First-principles data

## FeNiTlTe2 [F222]
LDA results
net magnetic moment μ: 0.49 μB/atom

## CdO [Cmc2_1], indium-for-cadmium substitution, +1% equibiaxial strain parallel to (11-20), In doping level 25%
rev-vdW-DF2 results
calculated HOMO-LUMO energy gap ΔEHL: 0.000 eV

## HfGeO4 [Cmmm]
PBE results
low-frequency dielectric constant: 21.9

## FeMoSi2 [P21], (100) surface, 9.3 Å film
vdW-DF-cx results
calculated VBM–CBM gap: 0.00 eV